First-principles data

According to r²SCAN molecular dynamics, the recoil ejection of HfF5 from the surface of reconstructed clean monoclinic HfO2(001) after O → 2 F replacement at a density of 8.5 per nm² (Hf at z_top − 1.57 Å (z_top = highest atom), HfF5 kicked as one unit along the outward normal with its shared ligands, bonded to the surface via 1 Hf-O, 1 Hf-F and 5 F-Hf, A = 1.06 nm², T = 0 K, 9.425 eV recoil, single trajectory, fragment = kicked atoms + ligands that went with them − any that came off) (remark: may be off, as the trajectory didn't conserve energy well) has a kinetic energy of the leaving fragment in the normal direction, t = 23.04 fs of 7.07 eV, a kinetic energy of the leaving fragment in the normal direction, t = 47.04 fs of 4.65 eV, a kinetic energy of the leaving fragment in the normal direction, t = 77.04 fs of 3.18 eV, a kinetic energy of the leaving fragment in the normal direction, t = 112.64 fs of 1.70 eV, a kinetic energy of the leaving fragment in the normal direction, t = 169.64 fs of 0.70 eV and a kinetic energy of the leaving fragment in the normal direction, t = 253.64 fs of 0.54 eV.
According to r²SCAN molecular dynamics, the recoil ejection of AlF from the surface of initially bare Al(100), then modified (added F: 9.4 per nm²) (kick along the outward normal to the group AlF as a whole, which has 4 Al-F bonds to the surface and whose Al lies 2.09 Å below the highest atom, 1.27 nm² cell at 0 K, one trajectory after a recoil of 10.63 eV, the departing fragment being the kicked atoms with any ligands that hung on them, less any that have broken away) (remark: may be off, as the trajectory didn't conserve energy well) has a kinetic energy of the leaving fragment in the normal direction, t = 93.62 fs of 1.39 eV, a kinetic energy of the leaving fragment in the normal direction, t = 117.09 fs of 0.74 eV, a kinetic energy of the leaving fragment in the normal direction, t = 146.97 fs of 0.92 eV, a kinetic energy of the leaving fragment in the normal direction, t = 177.29 fs of 0.35 eV, a kinetic energy of the leaving fragment in the normal direction, t = 209.41 fs of 0.31 eV and a kinetic energy of the leaving fragment in the normal direction, t = 268.2 fs of 0.08 eV.
At the r²SCAN molecular dynamics level, the recoil ejection of Si(OH) from the surface of α-quartz SiO2(10-10) with 7.6 vicinal silanols per nm² (Si(OH) launched outward along the surface normal with 26.13 eV, all its atoms at one velocity, 3 Si-O surface bonds, Si 1.35 Å below the highest atom, 1.31 nm² cell at 0 K, single run, the outgoing fragment being the kicked atoms with any ligands still hanging on, minus any that broke away) shows a kinetic energy of the leaving fragment in the normal direction, t = 60.38 fs of 0.78 eV, a kinetic energy of the leaving fragment in the normal direction, t = 92.8 fs of 0.34 eV, a kinetic energy of the leaving fragment in the normal direction, t = 125.58 fs of 0.63 eV and a kinetic energy of the leaving fragment in the normal direction, t = 152.47 fs of 0.38 eV.
At the r²SCAN molecular dynamics level, the recoil ejection of ZnCl from the surface of (10-10) surface of wurtzite ZnO, originally clean, then Cl-substituted (O replaced by 2 Cl, 1.5 per nm²) (Zn at z_top − 2.85 Å (z_top = highest atom), ZnCl kicked as one unit along the outward normal with its shared ligands, bonded to the surface via 2 Zn-O, 1 Zn-Cl and 2 Cl-Zn, A = 1.34 nm², T = 0 K, 6.541 eV recoil, single trajectory, fragment = kicked atoms + ligands that went with them − any that came off) shows a kinetic energy of the leaving fragment in the normal direction, t = 165.17 fs of 0.90 eV, a kinetic energy of the leaving fragment in the normal direction, t = 207.17 fs of 0.59 eV and a kinetic energy of the leaving fragment in the normal direction, t = 264.17 fs of 0.25 eV.
According to r²SCAN molecular dynamics, the recoil ejection of Cl from the surface of hydrogen-terminated silicon (111) surface (one H per topmost atom) after uptake of 3.5 HCl per square nanometer (kick along the outward normal to the Cl atom, which has 1 Cl-Si bond to the surface and is outermost, 1.15 nm² cell at 0 K, one trajectory after a recoil of 4.271 eV, the departing fragment being the kicked atoms with any ligands that hung on them, less any that have broken away) has a kinetic energy of the leaving fragment in the normal direction, t = 293.94 fs of 0.06 eV.
According to r²SCAN molecular dynamics, the recoil ejection of SiO2 from the surface of Si0.5Ge0.5(100)-(2×1), with one H on each dimer atom, then modified (added O: 3.3 per nm²) (kick along the outward normal to the group SiO2 as a whole with ligands that it shared with its neighbours, which has 1 Si-Ge, 1 Si-O and 2 O-Si bonds to the surface and whose Si lies 2.69 Å below the highest atom, 1.22 nm² cell at 0 K, one trajectory after a recoil of 16.15 eV, the departing fragment being the kicked atoms with any ligands that hung on them, less any that have broken away) has a kinetic energy of the leaving fragment in the normal direction, t = 7.64 fs of 13.16 eV, a kinetic energy of the leaving fragment in the normal direction, t = 16.3 fs of 9.35 eV, a kinetic energy of the leaving fragment in the normal direction, t = 25.28 fs of 6.97 eV, a kinetic energy of the leaving fragment in the normal direction, t = 37.28 fs of 4.84 eV, a kinetic energy of the leaving fragment in the normal direction, t = 50.78 fs of 3.72 eV and a kinetic energy of the leaving fragment in the normal direction, t = 65.63 fs of 3.06 eV.
According to r²SCAN molecular dynamics, the recoil ejection of GaF from the surface of initially bare amorphous InGaZnO4, with O replaced by 2 F at 0.9 per nm² (kick along the outward normal to the group GaF as a whole with ligands that it shared with its neighbours, which has 3 Ga-O, 1 Ga-F and 1 F-In bonds to the surface and whose Ga lies 1.48 Å below the highest atom, 1.16 nm² cell at 0 K, one trajectory after a recoil of 17.18 eV, the departing fragment being the kicked atoms with any ligands that hung on them, less any that have broken away) (remark: a learned potential made the glass) has a kinetic energy of the leaving fragment in the normal direction, t = 8.75 fs of 15.74 eV, a kinetic energy of the leaving fragment in the normal direction, t = 18.06 fs of 13.44 eV, a kinetic energy of the leaving fragment in the normal direction, t = 27.95 fs of 11.14 eV, a kinetic energy of the leaving fragment in the normal direction, t = 39.19 fs of 8.60 eV, a kinetic energy of the leaving fragment in the normal direction, t = 51 fs of 6.12 eV and a kinetic energy of the leaving fragment in the normal direction, t = 65.31 fs of 4.20 eV.